Calculated properties

Task: estimate the PBE result for TaTiW2 [P2/m].
Answer: density of states within about 0.4 eV of the Fermi level 1.067 states/eV per atom